Simulation summary

formula & symmetry & system & functional & remark & result \\
\hline
PtPd9Ag2 & P4/mmm & - & DFT-r2SCAN & - & density of states within about 0.4 eV of the Fermi energy 1.262 states/eV per atom \\
ordered Hf0.75Ti0.25N & No. 12 & neutral point defect V_N (site 4 of 5), 48-atom cell & r²SCAN+rVV10 & - & density of states within about 0.4 eV of the Fermi energy 0.344 states/eV per atom \\
Fe14AlSi & P4/mmm & Ni substituting for Fe (site 3 of 5), 1 in 28 & DFT-r2SCAN & - & density of states within about 0.4 eV of the Fermi energy 0.609 states/eV per atom; degree of spin polarisation around EF -44.40 %; net spin magnetization integrated over the cell 69.97 μB; maximum atom-resolved spin moment 2.816 μB \\
In3Y2 & No. 43 & point defect Ga_In (11-fold site), 1 in 18 & DFT-PBEsol & - & density of states within about 0.4 eV of the Fermi energy 0.710 states/eV per atom \\
PdRh4La6 & No. 121 & - & r²SCAN-L & - & density of states within about 0.4 eV of the Fermi energy 0.658 states/eV per atom \\
ordered PtSe1.5S0.5 & No. 164 & - & r²SCAN+D3(BJ) & - & density of states within about 0.4 eV of the Fermi energy 0.147 states/eV per atom; energy of mixing ΔE_mix (reference states: PtSe2 and PtS2, both in space group P-3m1) 4.391 meV per atom \\
Zr2HfSe3TeS2 & No. 8 & - & rev-vdW-DF2 & - & density of states within about 0.4 eV of the Fermi energy 0.207 states/eV per atom; energy of mixing ΔE_mix (reference states: HfZr2Se3Te3 and HfZr2Se3S3, both in space group Cm) 5.191 meV per atom \\
GaAuCa2 & No. 225 & - & HSE12s & - & density of states within about 0.4 eV of the Fermi energy 0.501 states/eV per atom \\
hexagonal CoMnGe & - & point defect Pb_Mn, 1 in 12 & DFT-PBEsol & - & density of states within about 0.4 eV of the Fermi energy 0.803 states/eV per atom; degree of spin polarisation around EF -12.55 %; net spin magnetization integrated over the cell 30.51 μB; maximum atom-resolved spin moment 2.826 μB \\
Pt2Zr2Mg & No. 127 & neutral point defect V_Pt, 30-atom cell & DFT-HSE06 & - & density of states within about 0.4 eV of the Fermi energy 0.579 states/eV per atom \\
D019 Co3Mo & - & point defect Ca_Co, 1 in 18 & DFT-r2SCAN & doubtful & density of states within about 0.4 eV of the Fermi energy 0.780 states/eV per atom; degree of spin polarisation around EF -0.13 %; net spin magnetization integrated over the cell 8.386 μB; maximum atom-resolved spin moment 1.106 μB \\
Nb2C & No. 164 & point defect Au_Nb, 1 in 18 & DFT-PBEsol & - & density of states within about 0.4 eV of the Fermi energy 0.455 states/eV per atom \\
L12 Pd3Fe & - & point defect Bi_Pd, 1 in 24 & HISS & - & density of states within about 0.4 eV of the Fermi energy 0.332 states/eV per atom; degree of spin polarisation around EF -30.90 %; maximum atom-resolved spin moment 3.930 μB \\
Zr6C3O2 & No. 12 & neutral point defect V_Zr (site 2 of 2), 33-atom cell & DFT (LDA) & - & density of states within about 0.4 eV of the Fermi energy 0.298 states/eV per atom \\
Ni4Co2Fe3Mn3 & No. 99 & point defect Pt_Ni (site 1 of 4), 12.5% Pt & DFT-r2SCAN & - & density of states within about 0.4 eV of the Fermi energy 0.821 states/eV per atom; degree of spin polarisation around EF -16.63 %; net spin magnetization integrated over the cell 46.53 μB; maximum atom-resolved spin moment 3.416 μB \\
PtBaGe & No. 198 & point defect K_Ba, 12.5% K & DFT-PBEsol & - & density of states within about 0.4 eV of the Fermi energy 0.362 states/eV per atom \\